RhSrSi₃ in I4mm, no. 107 by PET-OMAD-S (machine-learned potential) => elastic constant C44 53.51 GPa, Poisson's ratio (Hill average) 0.309, longitudinal speed of sound in a polycrystal 5.461 km/s, transverse speed of sound in a polycrystal 2.870 km/s, elastic Debye temperature 366.5 K
GaPtMg₂Sr in I4mm, no. 107 by PET-OMAD-S (machine-learned potential) => elastic constant C44 24.04 GPa, Poisson's ratio (Hill average) 0.327, longitudinal speed of sound in a polycrystal 3.650 km/s, transverse speed of sound in a polycrystal 1.852 km/s, elastic Debye temperature 219.1 K
SnInAgMg in P3m1, no. 156 by PET-MAD-S 1.6 (machine-learned potential) => elastic constant C44 18.05 GPa, Poisson's ratio (Hill average) 0.330, longitudinal speed of sound in a polycrystal 3.409 km/s, transverse speed of sound in a polycrystal 1.717 km/s, elastic Debye temperature 197.4 K
ScSrBa₂ in P4mm, no. 99 by PET-MAD-S 1.6 (machine-learned potential) => elastic constant C44 11.91 GPa, Poisson's ratio (Hill average) 0.228, longitudinal speed of sound in a polycrystal 2.685 km/s, transverse speed of sound in a polycrystal 1.594 km/s, elastic Debye temperature 144.8 K
GaNi₈ in I4/mmm, no. 139 by PET-OMat-S (machine-learned potential) => elastic constant C44 114.5 GPa, Poisson's ratio (Hill average) 0.318, longitudinal speed of sound in a polycrystal 5.789 km/s, transverse speed of sound in a polycrystal 2.989 km/s, elastic Debye temperature 447.5 K
Sn₂Al₄TeS in I4̄, no. 82 by PET-MAD-S 1.6 (machine-learned potential) => elastic constant C44 34.86 GPa, Poisson's ratio (Hill average) 0.264, longitudinal speed of sound in a polycrystal 4.663 km/s, transverse speed of sound in a polycrystal 2.639 km/s, elastic Debye temperature 290.1 K
Zn4Ag3 in I4/mmm by PET-OMat-S (machine-learned potential) => elastic constant C44 39.95 GPa, Poisson's ratio (Hill average) 0.374, longitudinal speed of sound in a polycrystal 3.589 km/s, transverse speed of sound in a polycrystal 1.608 km/s, elastic Debye temperature 213.9 K
Pb4CdSnTe6 in P-3m1 by PET-MAD-S 1.6 (machine-learned potential) => elastic constant C44 27.04 GPa, Poisson's ratio (Hill average) 0.309, longitudinal speed of sound in a polycrystal 2.893 km/s, transverse speed of sound in a polycrystal 1.522 km/s, elastic Debye temperature 157.2 K
CaAs2S4 in R-3m by SevenNet-l3i5+D3(BJ) (machine-learned potential) => elastic constant C44 28.80 GPa, Poisson's ratio (Hill average) 0.315
IrNiRu in I4mm, no. 107 by SevenNet-0 (machine-learned potential) => elastic constant C44 103.3 GPa, Poisson's ratio (Hill average) 0.410, longitudinal speed of sound in a polycrystal 5.168 km/s, transverse speed of sound in a polycrystal 2.022 km/s, elastic Debye temperature 289.5 K
PbInNaO₄ in I4̄, no. 82 by SevenNet-l3i5+D3(BJ) (machine-learned potential) => elastic constant C44 15.11 GPa, Poisson's ratio (Hill average) 0.395, longitudinal speed of sound in a polycrystal 2.780 km/s, transverse speed of sound in a polycrystal 1.156 km/s, elastic Debye temperature 145.8 K
Rh2Fe3 in I4/mmm by PET-OMat-S (machine-learned potential) => elastic constant C44 109.2 GPa, Poisson's ratio (Hill average) 0.326, longitudinal speed of sound in a polycrystal 5.449 km/s, transverse speed of sound in a polycrystal 2.771 km/s, elastic Debye temperature 391.3 K